monoclinic Mg2Rb2S3 (No. 12)
functional: r2SCAN
bulk modulus K: 29 GPa

SrYScTe4 (Pnma), (010) surface, against: water
functional: r2SCAN+rVV10
ionisation potential from a semi-local functional: 4.86 eV
χ (semilocal DFT): 4.15 eV
E_CBM − E(H⁺/H₂) at pH 7 (semilocal functional, vacuum energy scale): -0.13 eV
energy of the water oxidation level at pH 7 relative to the valence band maximum with a nonhybrid functional: -0.39 eV
limiting overpotential available for splitting neutral water from non-hybrid DFT: -0.39 eV